Computed values

Compound & Symmetry & System & Functional & Remark & Result & experiment \\
\hline
K2VI5Br & I4mm & - & hybrid DFT (HSE06) & - & calculated band gap 0.97 eV & - \\
Cu$_{2}$C$_{3}$S$_{3}$ & P-1, no. 2 & at a pressure of 6 GPa & DFT (PBEsol) & - & density of states within about 0.4 eV of the Fermi level 0.282 states/eV per atom & - \\
Nb2PdS4 & C2/m & - & DFT (PBEsol) & - & lowest optical phonon at the zone centre (negative if imaginary) 96.80 cm⁻¹ & - \\
CuCo2IO6 & R3 & - & BEEF-vdW & - & net magnetic moment 0.40 μB per atom & - \\
AlGaNSb & Cm, no. 8 & Cm site ordering, fraction of unlike pairs = 50% & hybrid DFT (HSE06) & doubtful: it includes the strain energy of another functional's geometry & energy relative to the Pmc21 order 21.15 meV/atom & - \\
Bi$_{2}$Hf$_{3}$Sb & Cmcm, no. 63 & - & MACE-MPA-0 (machine-learned potential) & without LO-TO splitting & highest zone-center phonon frequency 128 cm⁻¹ & - \\
PbY$_{3}$C & Pm-3m, no. 221 & ε$_{biax}$ = -0.8% in the (110) plane & hybrid DFT (HSE06) & - & calculated band gap 0.00 eV & - \\
In3GaSb4 & R-3m & - & DFT (PBEsol) & - & calculated band gap 0.00 eV & - \\
BaKI$_{2}$Br & P4/mmm, no. 123 & at a pressure of 1.5 GPa & DFT (r2SCAN) & - & volume 51.6 Å³ per atom & - \\
Ge$_{3}$Sc$_{2}$Se$_{3}$Te$_{3}$ & R3m, no. 160 & ε$_{biax}$ = +3.6% in the (0001) plane & r²SCAN+rVV10 & - & density of states within about 0.4 eV of the Fermi level 0.269 states/eV per atom; energy relative to the unstrained cell 19.43 meV/atom; mean in-plane stress, positive in tension 3.138 GPa & - \\
ZrMgSi$_{2}$O$_{7}$ & C2, no. 5 & - & GW (G₀W₀@HSE06) & - & calculated smallest direct gap 7.633 eV & - \\
BiSc$_{4}$Se$_{3}$ & Pmmm, no. 47 & +2.4% [010] uniaxial strain, lateral dimensions fixed & DFT (r2SCAN) & - & density of states within about 0.2 eV of the Fermi level 0.578 states/eV per atom; energy relative to the unstrained cell 6.377 meV/atom; uniaxial stress, positive in tension 3.707 GPa & - \\
Ga$_{2}$Se$_{2}$Te & I4$_{1}$md, no. 109 & ε$_{biax}$ = +0.5% in the (100) plane & DD-PBE0 & - & calculated smallest direct gap 2.575 eV & - \\
Fe5CoGa2 & Pbam & - & LAK & doubtful: it includes the strain energy of another functional's geometry & formation energy -0.06 eV per atom & - \\
Sn3SiC & Ima2 & at 2 GPa & DFT (r2SCAN) & - & longest distance from C to its first shell of neighbours 1.667 Å; change in volume -2.421 % & - \\
Mg3HgZn3O7 & R3m & - & hybrid DFT (HSE06) & - & calculated band gap 1.20 eV & - \\
cubic Mg$_{2}$Si & - & +0.8% strain applied along the [111] axis & optB88-vdW & - & calculated band gap 0.31 eV & unstrained Mg2Si (cubic, Fm-3m): band gap = 0.77 eV \\
Ga$_{2}$Al$_{2}$Co$_{3}$Mn & P4mm, no. 99 & - & DFT (PBEsol) & - & net magnetic moment 0.26 μB per atom & - \\
AlCo$_{2}$W & Fm-3m, no. 225 & - & DFT (LDA) & - & formation energy -0.22 eV per atom & - \\
RhCo2Ir2Al5 & P4/mmm & on the lattice of RhCo2Ni2Al5 & DFT (PBEsol) & - & bulk modulus 275 GPa & - \\
LaCaSe$_{2}$ & P4/mmm, no. 123 & ε$_{biax}$ = -1.5% in the (001) plane & PBEsol+SOC & - & volume 25.7 Å³ per atom & - \\
Pd$_{2}$Co$_{3}$Fe$_{3}$ & P4mm, no. 99 & at a pressure of 12 GPa & DFT (PBEsol) & - & net magnetic moment 1.72 μB per atom & - \\
SnTa & F-43m, no. 216 & - & MACE-MPA-0 (machine-learned potential) & - & volume 30.7 Å³ per atom & - \\
SnTiMg$_{4}$O$_{8}$ & P-1, no. 2 & ε$_{biax}$ = -0.5% in the (001) plane & DFT (PBEsol) & - & volume 12.1 Å³ per atom & - \\
C$_{10}$H$_{5}$ClF$_{2}$P$_{2}$OS & P-1, no. 2 & - & HSE06+D3(BJ) & - & calculated band gap 2.95 eV & - \\
AuMgRbTe$_{2}$ & I-4m2, no. 119 & - & DFT (PBEsol) & doubtful & hole mass (harmonic mean over directions) 0.780 m_e & - \\
PdTe & Fm-3m, no. 225 & ε$_{biax}$ = +0.5% in the (001) plane & DFT (PBEsol) & - & lowest optical phonon at the zone centre (negative if imaginary) 139.2 cm⁻¹ & - \\
Zr2Co3Ni & R-3m & +0.75% biaxial strain in the (10-10) plane & DFT (r2SCAN) & - & density of states within about 0.2 eV of the Fermi level 1.241 states/eV per atom; energy relative to the unstrained cell 1.704 meV/atom; mean in-plane stress, positive in tension 2.568 GPa & - \\
TlInBr$_{6}$ & R-3, no. 148 & - & DFT (r2SCAN) & - & formation energy -0.87 eV per atom & - \\
Ti$_{5}$Se$_{4}$ & I4/m, no. 87 & - & DFT (PBEsol) & - & bulk modulus 94 GPa & - \\
SnCoIn$_{2}$ & P6$_{3}$/mmc, no. 194 & - & DFT (r2SCAN) & - & net magnetic moment 0.31 μB per atom & - \\
Te & P2$_{1}$, no. 4 & - & rev-vdW-DF2 & - & energy relative to the P41 structure 19.85 meV/atom & - \\